DFT results

compound  space group  case  theory  remark  result
In2O3 with an amorphous structure  -  In atom (bonded to 5 O at 2.03 to 2.46 Å), defect-free quenched configuration #7  r2SCAN  such values missed their lab check, which had only other elements; a learned potential made the glass  quadrupole coupling constant C_Q of ¹¹⁵In 275 MHz; electric field gradient asymmetry parameter 0.34
the reaction AlI3* → AlI2* + I* on Al/Ir-terminated IrAl(110) precovered with 3.9 Al per nm²  -  1.02 nm² cell  harmonic transition-state theory on rev-vdW-DF2  this method missed its lab check on clean surfaces' barriers; may be too fast, as any rise to the separated fragments isn't counted  log10 of the reactive sticking coefficient at 300 °C 0.0
gas-phase dissociative ionization e⁻ + Cr(CO)5(CNMe) → Cr(CO)5⁺ + CNMe + 2 e⁻  -  CNMe: methyl isocyanide  PBE0-D3(BJ)//ωB97X-D3(BJ)  the double hybrid and the other functionals disagree; a ground state's spin is unsure  Eth (thermochemical, 0 K) 10.02 eV
amorphous InZnO_x (In/Zn = 1/2)  -  O atom (neighbours Zn at 1.97 Å (which has 4 O), In at 2.06 Å (4 O), Zn at 2.13 Å (4 O), In at 2.28 Å (6 O)), quenched structure 5, no defects, broadening of 1 eV, energy axis shifted so the ZnO peak matches experiment  r²SCAN with a full core hole  not checked against measurements; a learned potential made the glass  cross section at the 1st of 3 maxima in the O K-edge NEXAFS spectrum 0.88 Mb; σ_abs at O K-edge peak 2 of 3 0.81 Mb; oxygen K-edge X-ray absorption cross section at peak 3 of 3 0.53 Mb
hexagonal lanthanum sesquioxide  -  pair made of a F-for-O substitution and a Sr-for-La substitution, lowest-energy configuration for each charge state  r2SCAN  the pair may not be bound; not checked against measurements  minimum principal component of the elastic dipole tensor, charge state -2, Fermi level at the valence band maximum (positive for expansion) 0.8 eV; middle eigenvalue of the elastic dipole tensor, charge state -2, EF at the valence band maximum (positive for lattice expansion) 9.0 eV; largest principal value of the elastic dipole tensor in charge state -2 with the Fermi level at the VBM (positive for lattice expansion) 9.5 eV
copper dialuminide  I4/mcm  C16 structure, uniaxial tension along [110], all other stress components relaxed  r2SCAN  past the first instability in r2SCAN  transverse strain perpendicular to the loading direction and to [001] at 5% tensile strain -1.4 %; transverse strain perpendicular to the loading direction and to [001] at 7.5% tensile strain -2.3 %; transverse strain perpendicular to the loading direction and to [001] at 10% tensile strain -3.5 %; transverse strain perpendicular to the loading direction and to [001] at 12.5% tensile strain -4.7 %
isolated Mn(ads) on biaxially strained Ir(111) (ε = −1.5%, compressive)  -  -  PBEsol  the same calculation in r2SCAN+rVV10 missed its lab check on metal adatoms  adatom adsorption energy, E_ads = E(slab+atom) − E(slab) − E(atom) -4.131 eV
amorphous InZnO_x (In/Zn = 5/1)  -  In atom (bonded to 6 O at 2.09 to 2.45 Å), defect-free quenched configuration #6  HSE06 on r²SCAN geometries  such values missed their lab check, which had only other elements; a learned potential made the glass  quadrupole coupling constant C_Q of ¹¹⁵In 252 MHz
a parallel bilayer of MoSi2N4 in AbBcBbA BcCaCcB stacking  -  at -2% biaxial strain, sites lettered from the bottom, anions in capitals  rev-vdW-DF2  not checked against measurements  valence band maximum with respect to the top-surface vacuum level -5.718 eV; E_CBM w.r.t. the vacuum above the top surface -3.596 eV
non-crystalline SiO2 with F, in reconstructed form  -  one impact of a neutral 50 eV Ar atom, normal incidence, on a line 0.81 Å from F at the top and 1.47 Å from Si 1.3 Å below the top, slab at 0 K, depth measured down from the highest host atom, negative above it  r²SCAN molecular dynamics  one trajectory, not a mean; a learned potential made the glass  distance between the projectile and the closest atom at time 0.8 fs 3.22 Å; distance between the projectile and the closest atom at time 5 fs 2.59 Å; distance between the projectile and the closest atom at time 9.2 fs 1.99 Å; distance between the projectile and the closest atom at time 13.6 fs 1.52 Å; distance between the projectile and the closest atom at time 16.6 fs 1.45 Å; distance between the projectile and the closest atom at time 18.9 fs 1.57 Å
indium monophosphide  -  pair made of a S-for-P substitution and an In vacancy, charge -2, atom: P with 3 In at 2.52 to 2.53 Å, 2.2 Å from the defect  r2SCAN  -  ground-state partial charge on phosphorus from Bader analysis -0.66 e; change in P Bader charge relative to the perfect crystal 0.16 e
Zn_6 cluster adsorbed on Co(0001)  -  putative global minimum, unreacted with the surface  r²SCAN+rVV10  this method missed its lab check; a larger cell may hold a lower, longer shape; the program warned about an electronic state  energy to remove one atom from the cluster as an isolated adatom 0.30 eV
adsorbate-free Mo(110)  -  band of the in-plane vibration of H bonded to three Mo (mixed with the up-and-down vibration of H bonded to three Mo; the lower in wavenumber of 2 such; one mode per cell) at the reacting site after the step AlHMe2 → AlMe2* + H*, cell covering 1.1 square nanometres  PBEsol  not checked against measurements; the product may have lower forms  infrared intensity per cell for polarization perpendicular to the surface 0.0 km/mol
initially clean Si(100)-p(2×2) buckled-dimer surface with Cl at a coverage of 10.2 × 10¹⁴ cm⁻²  -  one impact of a neutral 25 eV Kr atom, impinging along the normal, aimed 0.1 Å from the highest Si, with the line 1.85 Å from an Cl atom 1.0 Å over the top and 0.10 Å from an Si atom in the top level, surface at 0 K  r2SCAN  not checked against measurements; a longer run might end differently; one trajectory, not a mean  total-energy difference, final state (relaxed slab, departed species at rest) minus initial state (undisturbed slab, free projectile) 3.84 eV
Cl_O in amorphous In-Zn oxide (In:Zn = 1:5)  -  O site originally coordinated by three Zn at 1.96, 1.98 and 2.00 Å and one In at 2.23 Å  HISS  a learned potential made the glass; not checked against measurements; one site in one model  Fermi level, counted upwards from the conduction band minimum, at which the ion takes two electrons and parts into a neutral O vacancy and a distant ion (charge +1) 0.53 eV
HfCp(NMe2)3 adsorbed on aminated monoclinic HfO2(001), with 3.8 bridging NH2 and 3.8 bridging OH per nm²  -  non-dissociative adsorption, θ = 0.95 nm⁻²  rev-vdW-DF2//r²SCAN+rVV10  not checked against measurements; the surface is metastable, as it has a lower form  adsorption energy (negative if bound) -0.89 eV